Computed values

bare Mo(110), C atom (in C4H10Al; bonded to 2 H, C and Al) of reacted AlEt3 (split into C4H10Al (on Mo) and C2H5 (on Mo)), coverage 0.89 per nm²; r2SCAN ΔSCF on r2SCAN+rVV10 geometries (remark: not checked against measurements; other products may be lower); core-level C 1s binding-energy shift (relative to C bonded to 2 H, C and Al in gaseous AlEt3, after adding the adsorbate-free surface's work function) -1.16 eV; initial-state part of the C 1s shift (relative to C bonded to 2 H, C and Al in gaseous AlEt3, after adding the adsorbate-free surface's work function) 0.87 eV; final-state (screening) part of the C 1s shift (relative to C bonded to 2 H, C and Al in gaseous AlEt3, after adding the adsorbate-free surface's work function) -2.03 eV
(2×2)-O/Ru(0001) (0.25 ML, hcp hollow), C atom (bonded to 3 H and C; 2.1 Å above the adsorbate-free surface's top heavy atom) of intact adsorbed acetylacetone (enol), coverage 0.99 per nm²; PBEsol ΔSCF on r2SCAN+rVV10 geometries (remark: not checked against measurements); core-level C 1s binding-energy shift (relative to C bonded to 3 H and C in gaseous Hacac, 1.50 Å from its heavy neighbour, after adding the adsorbate-free surface's work function) -1.01 eV
OH-terminated amorphous SiO<sub>2</sub> (4.1 OH nm⁻²), C atom (in C7H11NZr; bonded to H, 2 C and Zr; one of 5 alike) of the adsorbed product of the step O-H* + O-Zr(C5H5)(NMe2)2* → (O)2Zr(C5H5)(NMe2)* + HNMe2 (earlier: ZrCp(NMe2)3 binds at O-H and loses NMe2 as HNMe2), coverage 0.69 per nm²; r2SCAN ΔSCF on r2SCAN+rVV10 geometries (remark: not checked against measurements; one small patch, and a learned potential made the glass; the surface is metastable, as it has a lower form; the product may have lower forms); core-level C 1s binding-energy shift (relative to C bonded to H, 2 C and Zr in gaseous ZrCp(NMe2)3) 0.82 eV; initial-state part of the C 1s shift (relative to C bonded to H, 2 C and Zr in gaseous ZrCp(NMe2)3) 1.26 eV; final-state (screening) part of the C 1s shift (relative to C bonded to H, 2 C and Zr in gaseous ZrCp(NMe2)3) -0.44 eV
Cl–Si(100)(2×1) with one Si–Cl bond per dimer atom, C atom (in C3H6O; bonded to O and 2 C, and to Si of the surface) of reacted acetone (inserted into a surface Si-Si bond), coverage 0.85 per nm²; r2SCAN ΔSCF on r2SCAN+rVV10 geometries (remark: not checked against measurements; other products may be lower); core-level C 1s binding-energy shift (relative to C bonded to O and 2 C in gaseous acetone) -2.60 eV; initial-state part of the C 1s shift (relative to C bonded to O and 2 C in gaseous acetone) 0.31 eV; final-state (screening) part of the C 1s shift (relative to C bonded to O and 2 C in gaseous acetone) -2.91 eV
OH-terminated m-HfO<sub>2</sub>(-111) (terminal OH: 2.3 nm⁻², bridging OH: 2.3 nm⁻²), C atom (in C11H13Hf; bonded to H, 2 C and Hf; one of 10 alike) of the adsorbed product of the step O-H* + HfCp2Me2 → O-Hf(C5H5)2Me* + CH4, coverage 0.76 per nm²; PBEsol ΔSCF on r2SCAN+rVV10 geometries (remark: not checked against measurements; the product may have lower forms); core-level C 1s binding-energy shift (relative to C bonded to H, 2 C and Hf in gaseous HfCp2Me2) -0.56 eV
hydroxyl-terminated hexagonal La<sub>2</sub>O<sub>3</sub>(0001) with a surface OH density of 10.0 nm⁻², C atom (in C2H5S; bonded to 2 H, C and S) of reacted EtSH (split into C2H5S (on La) and H (on O)), coverage 0.83 per nm²; PBEsol ΔSCF on r2SCAN+rVV10 geometries (remark: not checked against measurements; one of several forms of this termination; the surface is metastable, as it has a lower form; other products may be lower; a little less sure, as it converged slowly); core-level C 1s binding-energy shift (relative to C bonded to 2 H, C and S in gaseous EtSH) -2.49 eV
clean Ir(111), C atom (in C6H18N3Si; bonded to 3 H and N; C-N 1.45 Å) of reacted SiH(NMe2)3 (split into C6H18N3Si (on Ir) and H (on Ir)), coverage 0.98 per nm²; RPBE ΔSCF on r2SCAN+rVV10 geometries (remark: not checked against measurements; other products may be lower; the hole is probably overscreened in this small cell); shift in carbon 1s binding energy from that of carbon bonded to 3 H and N in tris(dimethylamino)silane vapour, on adding the work function of the surface without the adsorbate 0.01 eV
clean (001) face of TiSi<sub>2</sub> in the C54 structure, C atom (bonded to 2 O and C, and to Si of the surface) of intact adsorbed CF3COOH, coverage 0.64 per nm²; PBEsol ΔSCF on r2SCAN+rVV10 geometries (remark: not checked against measurements; the thin slab distorts; the surface is metastable, as it has a lower form); C 1s CLS (reference: C bonded to 2 O and C in CF<sub>3</sub>COOH gas, adsorbate-free surface WF added) -4.69 eV